| Formula | Case | Theory | Remark | Result |
|---|---|---|---|---|
| CHOH adsorption on Ni-terminated δ-Ni2Si(100), axes ordered b < a < c | - | rev-vdW-DF2 | - | closest C(ads)–Si(surf) contact 1.93 Å; closest C(ads)–Ni(surf) contact 2.01 Å; d(C–H) in the adsorbate 1.10 Å; d(C–O) in the adsorbate 1.36 Å; d(O–H) in the adsorbate 0.99 Å |
| CH2C adsorbed on Ni/Si-terminated NiSi(111) | - | rev-vdW-DF2 | - | closest C(ads)–Si(surf) contact 1.86 Å; closest C(ads)–Ni(surf) contact 2.14 Å; carbon–carbon bond length in the adsorbate 1.52 Å; d(C–H) in the adsorbate 1.10 Å |
| CCHCHCHC adsorbed on the (110) facet of Mo3Si with Si as the terminating layer | - | rev-vdW-DF2 | - | closest C(ads)–Si(surf) contact 1.87 Å; closest C(ads)–Mo(surf) contact 2.12 Å; longest C–C bond in the adsorbed species 1.41 Å; longest C-H bond length in the adsorbate 1.10 Å |
| ring-closed CH2CH2CHCHCH adsorbed on the silicon-terminated (111) face of NiSi2 | - | rev-vdW-DF2 | - | closest C(ads)–Si(surf) contact 1.95 Å; longest C–C bond in the adsorbed species 1.56 Å |
| CHC* on Si-terminated t-MoSi2(112) | - | rev-vdW-DF2 | - | closest C(ads)–Si(surf) contact 1.86 Å; closest C(ads)–Mo(surf) contact 2.25 Å; carbon–carbon bond length in the adsorbate 1.45 Å; d(C–H) in the adsorbate 1.10 Å |
| pyridine adsorbed on bare β-Si3N4(0001) | molecularly adsorbed at 0.67 per nm² | r²SCAN+rVV10 | the surface is metastable, as it has a lower form | shortest bond length between an C atom of the adsorbate and an Si atom of the surface 1.86 Å; shortest bond length between an N atom of the adsorbate and an Si atom of the surface 1.75 Å; shortest bond length between an C atom of the adsorbate and an N atom of the surface 1.48 Å; largest change in C-C bond length on adsorption 0.227 Å; largest adsorption-induced change in C-N bond length 0.144 Å; largest adsorption-induced change in C-H bond length 0.021 Å |
| surface-bound CCN on silicon-terminated C54-TiSi2(111) | - | rev-vdW-DF2 | the surface itself rearranges | closest C(ads)–Si(surf) contact 1.90 Å; closest C(ads)–Ti(surf) contact 2.24 Å; closest N(ads)–Si(surf) contact 1.74 Å; closest N(ads)–Ti(surf) contact 2.00 Å; carbon–carbon bond length in the adsorbate 1.48 Å; d(C–N) in the adsorbate 1.39 Å |
| CF2 adsorbed on H-terminated Si(110), with one H on each top Si atom | molecularly adsorbed at 0.80 per nm² | r²SCAN+rVV10 | at best metastable, as a reacted form is lower in r2SCAN+rVV10; a bond of the surface opens | shortest bond length between an C atom of the adsorbate and an Si atom of the surface 1.78 Å; largest adsorption-induced change in C-F bond length 0.020 Å |
| CCHCHCHC/ScSi(010) (Sc/Si-terminated, axis convention c < a < b) | - | rev-vdW-DF2 | - | closest C(ads)–Si(surf) contact 1.99 Å; closest C(ads)–Sc(surf) contact 2.11 Å; longest C–C bond in the adsorbed species 1.44 Å; longest C-H bond length in the adsorbate 1.11 Å |
| CH3CH2CH2 adsorbed on Co/Si-terminated CoSi2(110) | - | rev-vdW-DF2 | - | closest C(ads)–Si(surf) contact 1.94 Å; longest C–C bond in the adsorbed species 1.53 Å |
| CHC adsorbed on Si-terminated ZrSi2(021) (axes c < a < b) | - | rev-vdW-DF2 | - | closest C(ads)–Si(surf) contact 1.78 Å; closest C(ads)–Zr(surf) contact 2.36 Å; carbon–carbon bond length in the adsorbate 1.39 Å; d(C–H) in the adsorbate 1.10 Å |
| CH on Si-terminated HfSi(210) (b < c < a setting) | - | rev-vdW-DF2 | - | closest C(ads)–Si(surf) contact 1.86 Å; closest C(ads)–Hf(surf) contact 2.15 Å; d(C–H) in the adsorbate 1.10 Å |